First-principles data

We ran ωB97M-V/SMD//B3LYP-D4 on the aqueous cleavage of the Si-Sb bond of SiF3-SbH2 (a cluster model of antimony-doped silicon) by HF2⁻ (3 further explicit waters, etchant at 1 mol/L, associative path) (remark: this method missed its lab check; the vibrations don't confirm a saddle) and found that its TS3 free energy vs. free reactants (Si-Sb bond rupture, 25 °C) is 3.8 kJ mol⁻¹.
When the aqueous cleavage of the Si-N bond of Si(NHSiH3)(NH2)2-NH2 (a cluster model of silicon nitride) by HF with HCl (3 further explicit waters, etchant at 1 mol/L, its parts already together, associative path) is calculated with LC-ωPBE-D3(BJ)/SMD//B3LYP-D4 (remark: this method missed its lab check), the Gibbs free energy of TS3 (2 H transfers) relative to the separated reactants at 25 °C is -85.5 kJ mol⁻¹, the G(fifth intermediate, adduct) − G(separated reactants) at 25 °C is -97.2 kJ mol⁻¹, the ΔG (separated reactants → TS4, Si–F bond forms, T = 25 °C) is -77.2 kJ mol⁻¹, the Gibbs free energy of intermediate 6 (adduct) relative to the separated reactants at 25 °C is -158.3 kJ mol⁻¹, the Gibbs free energy of the fifth transition state (Si–N bond cleavage) relative to the separated reactants at 25 °C is -122.1 kJ mol⁻¹ and the ΔG(separated reactants → product complex) at 25 °C is -152.2 kJ mol⁻¹.
When F⁻-induced Si–O bond scission in the SiO₂ model cluster SiF₃-OSi(OH)₃ in water (6 extra explicit H2O, [etchant] = 1 M, associative pathway) is calculated with ωB97M-V/C-PCM//B3LYP-D4 (remark: this method missed its lab check; in ωB97M-V/SMD it lies below a neighboring minimum, so is no barrier from that side), the Gibbs free energy of TS3 (H transfer) relative to the separated reactants at 25 °C is -25.8 kJ mol⁻¹ and the G(TS4) − G(separated reactants) for H transfer at 25 °C is -26.2 kJ mol⁻¹.